DFT results

Within DFT (r2SCAN), Cu3 F12 Pd1 Tl2 (C2) is found to have an energy of formation of -1.81 eV per atom.

Ir1 Sr1 Zn2 (Cmcm) was studied in DFT (r2SCAN), where its energy of formation equals -0.35 eV per atom.

Within DFT (r2SCAN), CaPdSi (P213) is found to have an energy of formation of -0.78 eV per atom.

Co2 Pd1 Sc3 (P4/mmm) was studied in DFT (r2SCAN), where its energy of formation equals -0.53 eV per atom.

Within DFT (r2SCAN), Fe3 Mn1 P2 (Pmc21) is found to have an energy of formation of -0.40 eV per atom.

Within DFT (r2SCAN), Mg1 Pd1 Y2 (P4/mmm) is found to have an energy of formation of -0.49 eV per atom.

Within r2SCAN+rVV10, Cs1 Li1 Np1 Se3 (Cmcm) is found to have an energy of formation of -1.63 eV per atom.

Within DFT (r2SCAN), Au2 Co1 Ta1 (P4mm) is found to have an energy of formation of -0.01 eV per atom.

Within r2SCAN+U, Ag1 Ce1 F6 Mn1 (P-31c) is found to have an energy of formation of -3.10 eV per atom.

Bi1 Pt2 Sr2 (C2/c) was studied in r2SCAN+rVV10, where its energy of formation equals -0.88 eV per atom.

Within DFT (r2SCAN), Ni1 Ru1 Ti1 Zn1 (Pmmm) is found to have an energy of formation of -0.47 eV per atom.

Ag2 Cr2 Mg1 O8 (Amm2) was studied in DFT (r2SCAN), where its energy of formation equals -1.59 eV per atom.

Within r2SCAN+rVV10, Cd1 Cl4 In1 K1 (P21/m) is found to have an energy of formation of -1.49 eV per atom.

Al1 Ba1 Sn1 (P63/mmc) was studied in DFT (r2SCAN), where its energy of formation equals -0.57 eV per atom.

Ba1 Cu2 Sb2 Sr1 (P-3m1) was studied in r2SCAN+rVV10, where its energy of formation equals -0.83 eV per atom.

Al4 Ba1 Te7 (Pmn21) was studied in r2SCAN+rVV10, where its energy of formation equals -0.81 eV per atom.